Computed values

Crystal & Theory & Remark & Result \\
\hline
one Si atom on unsupported defective graphene (single C vacancy) & rev-vdW-DF2 on r²SCAN+rVV10 geometries & r2SCAN+rVV10 missed the one such barrier measured; partly strain, at r2SCAN+rVV10's lattice constant & energy relative to an adatom on the pristine sheet (at the transition state for passing through) -6.82 eV \\
one Al atom on free-standing monolayer 1T-ZrS2 with two S vacancies, one in each face and as close as they can be & HSE06+rVV10 on r²SCAN+rVV10 geometries & the same calculation in r2SCAN+rVV10 missed its lab check; the empty opening is metastable & energy relative to an adatom on the pristine sheet (at its deepest site) -0.33 eV; energy relative to an adatom on the pristine sheet (at the transition state for passing through) 0.22 eV \\
single Sb atom on free-standing ML 1T-ZrS2 with a top-bottom S vacancy pair at the shortest possible separation & r²SCAN+rVV10 & this method missed its lab check; may not be converged; the empty opening is metastable & energy relative to an adatom on the pristine sheet (at the transition state for passing through) -1.49 eV \\
one Co adatom on free-standing monolayer 1T-PtSe2 with one Pt vacancy & rev-vdW-DF2 on r²SCAN+rVV10 geometries & the same calculation in r2SCAN+rVV10 missed its lab check; the top is a crossing of two electronic states & energy relative to an adatom on the pristine sheet (at the transition state for passing through) 0.06 eV \\